Simulation summary

CaBe2(BO3)2 [#2] by AFQMC on cohesion (against r2SCAN) → cohesive energy correction ΔE_coh from AFQMC -0.10 eV per atom